CaO2 (001) (I4/mmm)/AlGaN2 (010) (Pmc21) [wurtzite (10-10)] interface | r2SCAN+rVV10 with HSE06 band edges (remark: this method missed its lab check) | CBM of CaO2 relative to AlGaN2: 0.59 eV
DyAsTe [Pnma] | r2SCAN shifted to the HSE06 gap (remark: 4f levels left out) | photon energy hν at the 10 per micron onset of direct absorption: 1.09 eV